Calculations on Mn$_3$P$_4$ (C2/m) with r2SCAN yield an elastic constant C$_{44}$ of 101 GPa, an elastic constant C$_{55}$ of 108 GPa, an elastic constant C$_{66}$ of 113 GPa, an elastic constant C$_{15}$ of -26.6 GPa, an elastic constant C$_{25}$ of 25.2 GPa and an elastic constant C$_{35}$ of 12.0 GPa.
Calculations on Hf3ZrO8 (P-1) with r2SCAN yield an elastic constant C$_{44}$ of 93.7 GPa, an elastic constant C$_{55}$ of 139 GPa, an elastic constant C$_{66}$ of 96.9 GPa, an elastic constant C$_{14}$ of -0.3 GPa, an elastic constant C$_{15}$ of -2.1 GPa and an elastic constant C$_{16}$ of -47.6 GPa.
Calculations on Cu$_3$Ag (Pmmn) with r2SCAN yield an elastic constant C$_{44}$ of 84.4 GPa, an elastic constant C$_{55}$ of 42.8 GPa and an elastic constant C$_{66}$ of 79.4 GPa.
With r2SCAN, we obtain for Ca5Pd6P6 (Pmma) an elastic constant C$_{11}$ of 122 GPa, an elastic constant C$_{12}$ of 52.0 GPa, an elastic constant C$_{13}$ of 54.7 GPa, an elastic constant C$_{22}$ of 187 GPa, an elastic constant C$_{23}$ of 99.4 GPa and an elastic constant C$_{33}$ of 197 GPa.
Calculations on C$_8$H$_{18}$Cd$_2$Cl$_4$N$_2$O$_6$ (P2$_1$/c) with r²SCAN+rVV10 yield an elastic constant C$_{11}$ of 25.2 GPa, an elastic constant C$_{12}$ of 24.0 GPa, an elastic constant C$_{13}$ of 18.4 GPa, an elastic constant C$_{22}$ of 35.3 GPa, an elastic constant C$_{23}$ of 15.4 GPa and an elastic constant C$_{33}$ of 68.4 GPa.
With r²SCAN+rVV10, we obtain for Ca6Bi3As (P21/c) an elastic constant C$_{11}$ of 53.3 GPa, an elastic constant C$_{12}$ of 28.9 GPa, an elastic constant C$_{13}$ of 19.4 GPa, an elastic constant C$_{22}$ of 69.6 GPa, an elastic constant C$_{23}$ of 23.3 GPa and an elastic constant C$_{33}$ of 44.9 GPa.
Calculations on Ba$_4$CaCu$_3$O$_9$ (Pm$\bar{3}$n) with r2SCAN yield an elastic constant C$_{11}$ of 198 GPa, an elastic constant C$_{12}$ of 57.9 GPa and an elastic constant C$_{44}$ of 41.8 GPa.
Calculations on La6Y5Mg (Immm) with r2SCAN yield an elastic constant C$_{44}$ of 30.9 GPa, an elastic constant C$_{55}$ of 24.3 GPa and an elastic constant C$_{66}$ of 32.0 GPa.
Calculations on ordered Ba$_2$SiTe$_{2.5}$Se$_{1.5}$ (P1) with r²SCAN+rVV10 yield an elastic constant C$_{11}$ of 57.0 GPa, an elastic constant C$_{12}$ of 16.4 GPa, an elastic constant C$_{13}$ of 17.1 GPa, an elastic constant C$_{22}$ of 47.7 GPa, an elastic constant C$_{23}$ of 21.7 GPa and an elastic constant C$_{33}$ of 50.5 GPa.
Calculations on Y$_4$GaCSb (Cmcm) with r2SCAN yield an elastic constant C$_{11}$ of 143 GPa, an elastic constant C$_{12}$ of 33.0 GPa, an elastic constant C$_{13}$ of 44.6 GPa, an elastic constant C$_{22}$ of 150 GPa, an elastic constant C$_{23}$ of 33.4 GPa and an elastic constant C$_{33}$ of 143 GPa.
With r²SCAN+rVV10, we obtain for ordered Mg$_{0.25}$Hg$_{0.75}$Te (P$\bar{4}$3m) an elastic constant C$_{11}$ of 51.7 GPa, an elastic constant C$_{12}$ of 36.8 GPa and an elastic constant C$_{44}$ of 19.2 GPa.
Calculations on AgAsTeO$_6$ (P$\bar{3}$1c) with r2SCAN yield an elastic constant C$_{11}$ of 256 GPa, an elastic constant C$_{12}$ of 127 GPa, an elastic constant C$_{13}$ of 45.2 GPa, an elastic constant C$_{33}$ of 74.5 GPa, an elastic constant C$_{44}$ of 12.8 GPa and an elastic constant C$_{15}$ of 3.1 GPa.
Calculations on CsC$_2$AsH$_6$Se$_2$ (C2/c) with r2SCAN (remark: elastically unstable) yield an elastic constant C$_{44}$ of 2.4 GPa, an elastic constant C$_{55}$ of 3.6 GPa, an elastic constant C$_{66}$ of 3.4 GPa, an elastic constant C$_{15}$ of -1.5 GPa, an elastic constant C$_{25}$ of -1.1 GPa and an elastic constant C$_{35}$ of -1.2 GPa.
Calculations on Er5Ni2Te2 (Cmcm) with r2SCAN yield an elastic constant C$_{11}$ of 107 GPa, an elastic constant C$_{12}$ of 44.8 GPa, an elastic constant C$_{13}$ of 32.9 GPa, an elastic constant C$_{22}$ of 98.6 GPa, an elastic constant C$_{23}$ of 47.9 GPa and an elastic constant C$_{33}$ of 125 GPa.
Calculations on Y3Pd4P4 (Immm) with r2SCAN yield an elastic constant C$_{44}$ of 57.0 GPa, an elastic constant C$_{55}$ of 60.4 GPa and an elastic constant C$_{66}$ of 77.6 GPa.
Calculations on NdMoO$_4$Br (P$\bar{1}$) with r2SCAN yield an elastic constant C$_{44}$ of 8.3 GPa, an elastic constant C$_{55}$ of 26.4 GPa, an elastic constant C$_{66}$ of 10.5 GPa, an elastic constant C$_{14}$ of 4.6 GPa, an elastic constant C$_{15}$ of 4.1 GPa and an elastic constant C$_{16}$ of -7.4 GPa.
With r2SCAN, we obtain for Y$_2$Rh$_3$Ge$_5$ (Ibam) an elastic constant C$_{11}$ of 207 GPa, an elastic constant C$_{12}$ of 118 GPa, an elastic constant C$_{13}$ of 105 GPa, an elastic constant C$_{22}$ of 216 GPa, an elastic constant C$_{23}$ of 107 GPa and an elastic constant C$_{33}$ of 158 GPa.
With r²SCAN+rVV10, we obtain for Ba$_5$LaS$_6$ (C2/m) an elastic constant C$_{11}$ of 88.9 GPa, an elastic constant C$_{12}$ of 28.7 GPa, an elastic constant C$_{13}$ of 38.7 GPa, an elastic constant C$_{22}$ of 89.1 GPa, an elastic constant C$_{23}$ of 38.6 GPa and an elastic constant C$_{33}$ of 78.5 GPa.
Calculations on CsCaCuH$_4$ (P2$_1$/m) with r2SCAN yield an elastic constant C$_{46}$ of 1.1 GPa.
Calculations on Y$_5$P$_4$Se (Immm) with r2SCAN yield an elastic constant C$_{44}$ of 50.0 GPa, an elastic constant C$_{55}$ of 88.7 GPa and an elastic constant C$_{66}$ of 50.4 GPa.
Calculations on PdAu$_2$Zn$_5$ (I4/mmm) with r2SCAN yield an elastic constant C$_{11}$ of 193 GPa, an elastic constant C$_{12}$ of 77.2 GPa, an elastic constant C$_{13}$ of 127 GPa, an elastic constant C$_{33}$ of 134 GPa, an elastic constant C$_{44}$ of 71.8 GPa and an elastic constant C$_{66}$ of 13.5 GPa.
Calculations on SrCuGaF$_6$ (C2) with r2SCAN yield an elastic constant C$_{44}$ of 30.3 GPa, an elastic constant C$_{55}$ of 28.7 GPa, an elastic constant C$_{66}$ of 10.1 GPa, an elastic constant C$_{15}$ of -4.6 GPa, an elastic constant C$_{25}$ of 11.9 GPa and an elastic constant C$_{35}$ of -4.3 GPa.
Calculations on Y4PdS3 (Cmmm) with r2SCAN yield an elastic constant C$_{11}$ of 141 GPa, an elastic constant C$_{12}$ of 45.7 GPa, an elastic constant C$_{13}$ of 79.8 GPa, an elastic constant C$_{22}$ of 170 GPa, an elastic constant C$_{23}$ of 36.7 GPa and an elastic constant C$_{33}$ of 150 GPa.
Calculations on Na$_2$RuO$_3$ (C2/c) with r2SCAN yield an elastic constant C$_{44}$ of 52.7 GPa, an elastic constant C$_{55}$ of 55.3 GPa, an elastic constant C$_{66}$ of 70.8 GPa, an elastic constant C$_{15}$ of 13.5 GPa, an elastic constant C$_{25}$ of -11.2 GPa and an elastic constant C$_{35}$ of -0.3 GPa.